[r²SCAN] Li2CaSiS4 [I-42m]: effective mass of electrons = 0.48 m_0